V_O defect in the interface region of a-SiO₂ on a-InGaZnO₄, 6.4 Å from interface 1 on the amorphous InGaZnO₄ side | TASK (remark: one site in one model; the glass itself may hold the carrier; a nearby site is lower; a lower state of another sort isn't counted; a lower structure may be missing; the same calculation in HSE06 missed its lab check) | +2/0 CTL referenced to the VBM of amorphous InGaZnO₄: 1.89 eV
V_O defect in the interface region of a-Al₂O₃ on a-InGaZnO₄, 0.4 Å from interface 2 in a-Al₂O₃, coordinated by 2 Al and 2 In | HSE06 (remark: one site in one model; one charge is only metastable; includes a wider rearrangement of the stack; not converged with the cell's size; an unsure charge correction; a lower structure may be missing; this method missed its lab check) | +2/+1 CTL referenced to the VBM of amorphous InGaZnO₄: 4.07 eV | separation between the amorphous InGaZnO₄ conduction-band edge and the +2/+1 trap level, E_C − E_t: -1.45 eV | +2/+1 CTL referenced to the VBM of amorphous Al₂O₃: 3.93 eV | separation between the amorphous Al₂O₃ conduction-band edge and the +2/+1 trap level, E_C − E_t: 1.51 eV | +2/0 CTL referenced to the VBM of amorphous InGaZnO₄: 3.28 eV | separation between the amorphous InGaZnO₄ conduction-band edge and the +2/0 trap level, E_C − E_t: -0.66 eV
interstitial H near the interface of amorphous HfO2 on amorphous InGaZnO4, 5.4 Å into the amorphous InGaZnO4 from interface 2, bonded to 1 O at charge +1, bonded to 1 O at charge -1 | HSE06 (remark: one site in one model; one charge is only metastable; the glass itself may hold the carrier; the H stays a proton, with its electrons on the stack's own atoms; its depth differs with its charge; this method missed its lab check) | +1/-1 CTL referenced to the VBM of amorphous InGaZnO₄: 3.25 eV | separation between the amorphous InGaZnO₄ conduction-band edge and the +1/-1 trap level, E_C − E_t: -0.63 eV | +1/-1 CTL referenced to the VBM of amorphous HfO₂: 2.70 eV | separation between the amorphous HfO₂ conduction-band edge and the +1/-1 trap level, E_C − E_t: 2.86 eV